First-principles data

crystal & space group & theory & volume [Å³/atom] \\
\hline
orthorhombic silicon monotelluride & Cmc21 & DFT (r2SCAN) & 30.0 \\
CsSnSbTe3 & P21/m & r²SCAN+rVV10 & 39.8 \\
cubic nickel beryllium phosphide (NiBeP) & F-43m & DFT (r2SCAN) & 11.2 \\
cubic radium germanide (Ra2Ge) & Fm-3m & DFT (r2SCAN) & 46.9 \\